First-principles data

According to r2SCAN+rVV10, InSiSe3 (P-31m, trigonal) (at 300 kelvin) has a lattice contribution to the thermal conductivity parallel to a of 4.2 W/mK, a κ_lat (b axis) of 4.2 W/mK and a κ_L,c of 1.6 W/mK.
According to r2SCAN+rVV10, CdZnSe2 (P3m1) has a formation enthalpy of -0.75 eV per atom.
At the r²SCAN level, Sr2ZnS3 (Pnma, orthorhombic) shows a d_NN(Zn–S) of 2.32 Å and a d_NN(Sr–S) of 2.94 Å.
At the r²SCAN level, BaSrPdF6 (Aea2, orthorhombic) shows an rms displacement u_rms of Ba along [100] at T = 298 K of 0.095 Å, a Ba rms displacement from equilibrium along b, ⟨u_b²⟩^(1/2), at 298 K of 0.095 Å, an rms thermal displacement of Ba atoms parallel to c at 298 K of 0.100 Å, an rms displacement u_rms of Sr along [100] at T = 298 K of 0.094 Å, a Sr rms displacement from equilibrium along b, ⟨u_b²⟩^(1/2), at 298 K of 0.094 Å and an rms thermal displacement of Sr atoms parallel to c at 298 K of 0.099 Å.
At the r2SCAN+SOC level, negative charge carriers (e⁻) in zirconium pyrophosphate (ZrP2O7) (Pnnm, orthorhombic) shows a thermoelectric power at 300 K and a carrier density of 1e+18 cm⁻³ of -487 μV/K, a thermoelectric power at 300 K and a carrier density of 1e+19 cm⁻³ of -292 μV/K, a thermoelectric power at 300 K and a carrier density of 1e+20 cm⁻³ of -121 μV/K and a thermoelectric power at 300 K and a carrier density of 1e+21 cm⁻³ of -64 μV/K.
According to r²SCAN, cesium dithionate (Cs2S2O6) (P6_3mc, hexagonal) (remark: signs depend on the cell's orientation) has an electro-optic tensor element r13 of -1.43 pm/V, an electro-optic tensor element r51 of -0.43 pm/V and an electro-optic tensor element r33 of 0.40 pm/V.
At the HSE06+SOC level, negative charge carriers (e⁻) in CsSb(PO4)2 (P-3, trigonal) shows a thermoelectric power at 600 K and a carrier density of 1e+18 cm⁻³ of -595 μV/K, a thermoelectric power at 600 K and a carrier density of 1e+19 cm⁻³ of -398 μV/K, a thermoelectric power at 600 K and a carrier density of 1e+20 cm⁻³ of -208 μV/K and a thermoelectric power at 600 K and a carrier density of 1e+21 cm⁻³ of -50 μV/K.
At the r²SCAN level, Cu2GaAlSe4 (I-42m, tetragonal) shows a mass-specific isochoric heat capacity at 298 K of 0.345 J g⁻¹ K⁻¹.
According to HSE06+SOC, hole transport in anorpiment (arsenic(III) sulfide) has a thermoelectric power at 600 K and a carrier density of 1e+18 cm⁻³ of 618 μV/K, a thermoelectric power at 600 K and a carrier density of 1e+19 cm⁻³ of 420 μV/K, a thermoelectric power at 600 K and a carrier density of 1e+20 cm⁻³ of 226 μV/K and a thermoelectric power at 600 K and a carrier density of 1e+21 cm⁻³ of 67 μV/K.
According to HSE06+SOC, OsSi2 (C2/m) has an intrinsic conductivity per unit relaxation time (σ/τ) at T = 300 K of 0.044 ×10¹⁸ per Ω m s, an intrinsic conductivity per unit relaxation time (σ/τ) at T = 600 K of 1.2 ×10¹⁸ per Ω m s and an intrinsic conductivity per unit relaxation time (σ/τ) at T = 900 K of 4.3 ×10¹⁸ per Ω m s.
According to r²SCAN, CaFe2PN (Cmcm, orthorhombic) (at 300 kelvin) (remark: metallic, and in good metals electrons carry most of the heat; the lattice part leaves out scattering by electrons, so may be too high) has a lattice contribution to the thermal conductivity parallel to a of 14 W/mK, a κ_lat (b axis) of 17 W/mK and a κ_L,c of 16 W/mK.
At the HSE06+SOC level, negative charge carriers (e⁻) in ScSeS (C2/m, monoclinic) shows a thermoelectric power at 600 K and a carrier density of 1e+18 cm⁻³ of -570 μV/K, a thermoelectric power at 600 K and a carrier density of 1e+19 cm⁻³ of -373 μV/K, a thermoelectric power at 600 K and a carrier density of 1e+20 cm⁻³ of -186 μV/K and a thermoelectric power at 600 K and a carrier density of 1e+21 cm⁻³ of -59 μV/K.